formula  symmetry  method  result
Lu₂Ni₄SiP₃  P4mm, No. 99  r2SCAN meta-GGA  density 8.61 g/cm³; decomposition energy (negative if stable) 27 meV atom⁻¹; crystal binding energy relative to isolated atoms 5.23 eV atom⁻¹; electronic density of states at the Fermi level N(EF) 0.33 per eV per atom
CuGa₂PSe₂  I-4m2, No. 119  HSE06 hybrid DFT  net magnetization 0.0 μB/atom